First-principles data

[PBEsol] CoNiCu (I4mm, tetragonal), biaxially strained by +2% in the (100) plane: magnetic moment per atom = 0.73 Bohr magnetons per atom